{"formula": "hexagonal Fe3Sn (11-20)", "xc": "r2SCAN meta-GGA", "surface energy σ [J/m²]": 1.4}
{"formula": "GaCrGeS5", "sg": "P1", "xc": "r²SCAN+rVV10", "heat of formation [eV atom⁻¹]": -0.7}
{"formula": "2H delafossite silver aluminum oxide (10-10)", "xc": "r2SCAN meta-GGA", "surface energy σ [J/m²]": 1.0}
{"formula": "In12P10S3", "sg": "Cmc21", "case": "(310) surface", "xc": "r²SCAN+rVV10", "surface energy σ [J/m²]": 0.7}